clean Cu(111) surface, MoO2Cl2 adsorbed on a full inhibitor layer of acetic acid (bound by AcOH → C2H3O2* + ½ H2; 6.7 per nm²), less one molecule per cell,, 1.48 nm² cell by r2SCAN+rVV10 (remark: it binds more strongly between the inhibitors) => closest approach of the molecule's Cl to any inhibitor O atom 3.03 Å, Mo height of the precursor above the pristine layer's top heavy atom 1.8 Å, total Bader charge of the adsorbed molecule -0.23 e
polar orthorhombic ZrO2 (space group 29) with a cation-site Sn fraction of 18.8%, stress-free, one quasi-random Zr26Sn6O64 cell, uniform polarization reversal through the tetragonal structure by PBEsol (remark: not checked against measurements) => ferroelectric switching barrier 32.4 meV per formula unit, ΔE between final and initial polarization states, E_final − E_initial, with dopants kept on their original sites 1.6 meV per formula unit, ½ΔP on switching, c-axis component 46.2 μC/cm2
bare Si(001)-2×1 surface with one Sn atom buried just below the reaction site, reaction SiH2Cl2(g) → SiHCl2* + H* (dissociative adsorption) at the two atoms of one dimer (bare Si and bare Si), 2.36 nm² cell by r2SCAN+rVV10 (remark: not checked against measurements) => binding energy before reaction (negative if bound) -0.39 eV, reaction energy from separated reactants to product -2.35 eV
SiH3N(CH3)2 adsorbate on the Ni/Si-terminated NiSi(111) facet by detailed balance with unit sticking on r2SCAN+rVV10//rev-vdW-DF2 (remark: the same calculation in rev-vdW-DF2 missed its lab check on binding energies; some starts fell apart, so it may be short-lived) => log₁₀ of the desorption rate coefficient in s⁻¹ at 200 °C 4.3, log₁₀ of the desorption rate coefficient in s⁻¹ at 300 °C 6.6, log₁₀ of the desorption rate coefficient in s⁻¹ at 400 °C 8.3
otherwise H-passivated 4H-SiC(0001) surface with bilayer-high steps, reaction PH3(g) → PH2* + H* (dissociative adsorption; PH2 goes to the Si atom and H to the C atom) at an atom of a step's edge and the lower terrace's nearest (bare C and bare Si), 2.62 nm² cell by r2SCAN+rVV10 (remark: this method missed its lab check on barriers) => Ea from the adsorbed state 0.11 eV, transition state energy with respect to the isolated reactants -1.33 eV, activation energy of the reverse reaction 2.20 eV
vacant O site in amorphous In–Ga–Zn oxide (In:Ga:Zn = 1:4:1), 174-atom sample no. 7, Fermi level at the conduction band minimum, against ½O2 by r2SCAN (remark: a learned potential made the glass; not checked against measurements) => sum of the lowest formation energy and the long-range migration barrier, charge +2 4.31 eV
one Pb atom on free-standing graphene with a six-atom hole (one ring) whose 6 rim atoms each carry one H by rev-vdW-DF2 on r2SCAN+rVV10 geometries (remark: the same calculation in r2SCAN+rVV10 missed its lab check) => depth of the deepest binding site below the free-atom energy (positive if bound) 1.20 eV, energy at the top of the pass-through barrier, relative to the atom far from the sheet 0.68 eV, energy at the most stable site relative to an adatom on the pristine sheet -0.73 eV, transition-state energy for passing through the sheet, relative to an adatom on the pristine sheet 1.15 eV
bare Ru(0001), reaction AlEt3 → AlEt2* + Et* (AlEt3 = triethylaluminium) at a full inhibitor layer of aniline (bound by aniline → C6H6N* + ½ H2; 1.9 per nm²), less one molecule per cell,, 1.57 nm² cell, gas at 10 Pa by transition-state theory on optB88-vdW//r2SCAN+rVV10 (remark: not checked against measurements; an unconfirmed saddle; with estimated vibrations) => log kb (base 10, backward reaction, s⁻¹) at 250 °C 11.8, log10 of the forward rate per site in s⁻¹ at 250 °C, ignoring the reverse reaction 4.3
tetragonal Cu2BaSb2 (space group P4/nmm), r2SCAN structure by PBEsol + Boltzmann transport with a constant mean free path (remark: the same calculation in r2SCAN missed its lab check; so anisotropic that a polycrystal's value can lie far from the mean) => ordinary Hall coefficient for B ∥ a and ωcτ ≪ 1 at 295 K (RH < 0 for electrons) 6.53 ×10⁻¹⁰ m³/C, low-field ordinary Hall coefficient RH at 295 K for B ∥ c 1.98 ×10⁻¹⁰ m³/C, directional mean of the ordinary Hall coefficient for ωcτ ≪ 1 at 295 K (RH < 0 for electrons) 5.01 ×10⁻¹⁰ m³/C
clean α-Al2O3(0001) slab, surface Al atom (bonded to 3 O, and to F of the adsorbate; 0.4 Å above the adsorbate-free surface's top heavy atom) beside intact adsorbed BF3, coverage 0.73 per nm² by HSE06 ΔSCF on r2SCAN+rVV10 geometries (remark: its lab check passed, but had no case like this; partly dissociated, with a bond stretched by over 18%) => Al 2p3/2 binding energy shift relative to the substrate peak 0.63 eV
monoclinic indium gallium zinc oxide (space group P2/m), (W_In–V_Ga) defect complex, Ga and Zn ordered in rows, charge +1, spin 1/2, on the In site with 6 O at a mean 2.19 Å, about C1 symmetry, nucleus: Zn with 4 O at 1.94 to 2.00 Å, 1.97 Å from the atom with the most spin by PBEsol on HSE06 geometries (remark: not fully relaxed) => CQ(⁶⁷Zn) -7.60 MHz, Voronoi spin population of the atom 0.025 electrons
amorphous oxide with a metal composition of In:Ga:Zn = 5:1:3, Ga atom (bonded to 4 O; 2.84 Å from the defect) at interstitial H (charge +1; as a hydroxyl; nearest metals Zn at 2.3 Å, Zn at 2.6 Å, In at 2.6 Å, In at 2.6 Å and Ga at 2.8 Å) by r2SCAN (remark: not checked against measurements; a learned potential made the glass; without the cell's charged background, about 0.2 eV higher per unit of positive charge; with the core hole its sign may differ) => Ga 1s XPS binding energy shift (initial-state approximation) referenced to the mean of all Ga sites in the defect-free film -0.32 eV, ΔEB(Ga 1s, initial state) with respect to the same site in the defect-free cell 0.10 eV
AlBr* → Al* + Br* on Mo(321) by RPBE//rev-vdW-DF2 => forward activation barrier from the adsorbed reactant 0.08 eV, TS energy vs. gas-phase reactant -3.09 eV
bare C54-TiSi2(001) versus methylated amorphous SiO2 (a model of SiOCH), with 2.8 Si-CH3 and 1.4 OH per nm², initial uptake of tricarbonyl(2,3-dimethylbutadiene)ruthenium with no inhibitor, precursor at 10 Pa by transition-state theory on r2SCAN+rVV10 (no better than guessing on published processes) (remark: this method missed its lab check on sticking probabilities; first steps on ideal surfaces, not a film's selectivity; one patch of a glass that a learned potential made; the slab has a lower form; the slab may have a lower form; this approach missed its lab check on selectivity; uptake on SiOCH may be too low; uptake on TiSi2(001) may be too high) => base-10 logarithm of the TiSi2(001)-to-SiOCH uptake rate ratio at 150 °C 13.3
thermal ALD of MoSi2 on Si-terminated hexagonal MoSi2(10-11) from MoO2Cl2, then Si2H6, doses: 10 Pa for 2 s then 100 Pa for 10 s, with 5 s purges by a mean-field microkinetic model on optB88-vdW//rev-vdW-DF2 (worse than guessing on published processes) (remark: this model missed its lab check; some by-products' volatility is assumed; saturation is unsure, as dense layers rebuild the surface; no growth of MoSi2, with solid SiO2 favoured; that may be false, as this functional puts deposition too far uphill) => net Mo GPC at 100 °C 0.00 atoms/nm², net Si GPC at 100 °C 0.00 atoms/nm², net Mo GPC at 200 °C 0.00 atoms/nm², net Si GPC at 200 °C 0.00 atoms/nm², net Mo GPC at 300 °C 0.00 atoms/nm², net Si GPC at 300 °C 0.00 atoms/nm²
gaseous AsMe2(iPr), name: isopropyldimethylarsine by binary-encounter-Bethe (BEB) theory on Hartree-Fock orbitals with an ωB97M-V threshold (remark: not checked against measurements) => total electron-impact ionization cross section at 70 eV 18.0 Å², total electron-impact ionization cross section at 100 eV 17.3 Å², total electron-impact ionization cross section at 200 eV 13.4 Å², total electron-impact ionization cross section at 500 eV 7.72 Å², total electron-impact ionization cross section at 1000 eV 4.64 Å²
the reaction CH3O* → CH3* + O* on Si-terminated ZrSi2(021) (axes c < a < b) by r2SCAN+rVV10//rev-vdW-DF2 (remark: not checked against measurements) => reaction energy with each species adsorbed separately -1.42 eV
polar o-Hf0.5Zr0.5O2 with 6.25% of the cations replaced by Sc and 1.56% of the O sites left vacant as compensation, stress-free, one quasi-random Hf15Zr15Sc2O63 cell, uniform polarization reversal through the tetragonal structure by r2SCAN+rVV10 => mean anion–cation relative displacement 0.543 Å, path-averaged dynamical charge of the anion -1.96 e
β-Si3N4(0001) with NH2 and NH coverages of 6.0 and 6.0 nm⁻², etch step (*N)2(*NH)SiF + H2O(g) → (*N)2SiF(OH)···*NH2 (H2O adding across the Si-N back bond (to *NH); biaxially strained by -2%), 1.44 nm² cell by rev-vdW-DF2//r2SCAN+rVV10 (remark: not checked against measurements) => binding energy of the reactant to the surface (negative if bound) -0.42 eV, product energy relative to the separated reactants 0.64 eV
gas-phase dissociation Ga(allyl)Me2⁻ → Ga(allyl)Me + CH3⁻ by ωB97M-V//ωB97X-D3(BJ) (remark: not checked against measurements) => fragmentation energy at 0 K 3.20 eV
quartz-type germanium oxide, (V_O–V_O) defect complex, charge -1, spin 1/2, about C2 symmetry, nucleus: O with 2 Ge at 1.72 to 1.81 Å, 4.15 Å from the atom with the most spin, mean of 2 alike by DD-PBE0 on HSE06 geometries => ¹⁷O isotropic hyperfine coupling constant -37.1 MHz, electron–nuclear dipolar coupling constant T for ¹⁷O (A∥ = A_iso + 2T) -8.54 MHz, electric quadrupole interaction constant eQV_zz/h of O-17 -7.09 MHz, Voronoi spin population of the atom 0.051 electrons
an isolated pair of neutral As and Br atoms, lowest electronic state found, relative to the separate atoms by scalar-relativistic Hartree-Fock (remark: not checked against measurements) => E_int at R = 2 Å -0.241 eV, E_int at R = 2.2 Å -1.217 eV
thermal ALD of CuAl2 on Al-terminated θ-CuAl2(001) from Cu(dmap)2, then AlH(CH3)2, doses: 10 Pa for 2 s then 100 Pa for 10 s, with 5 s purges, dmap: 1-dimethylamino-2-propoxide by a mean-field microkinetic model on RPBE//rev-vdW-DF2 (worse than guessing on published processes) (remark: this model missed its lab check; the precursor already loosens a ligand as it lands; the model has no sink for the precursor's carbon, so any that stays limits growth; saturation is unsure, as dense layers rebuild the surface; growth, off the film's composition, with solid Al2O3 favoured; the co-reactant alone keeps depositing its own metal) => net Al GPC at 100 °C 1.3 atoms/nm², net Cu GPC at 100 °C 1.2 atoms/nm²
amorphous oxide with a metal composition of In:Ga:Zn = 4:2:3, In atom (neighbours O at 2.19, 2.19, 2.20, 2.23 and 2.24 Å; H at 1.83 Å; nearest metal Ga at 2.95 Å; 1.83 Å from the defect) at an O vacancy holding one H (charge -1; as H on metal; the missing O was bonded to 3 In; nearest metals In at 1.4 Å, In at 2.1 Å, In at 2.3 Å, Zn at 2.9 Å and Zn at 3.3 Å) by HSE06 ΔSCF on r2SCAN geometries (remark: not checked against measurements; a learned potential made the glass; it may ionize in a larger cell; metals trap two of the electrons, and in HSE06 such forms are almost never as stable as charge +1; without the cell's charged background, about 0.2 eV higher per unit of positive charge) => In 3d BE shift vs. mean In BE of the defect-free film -0.32 eV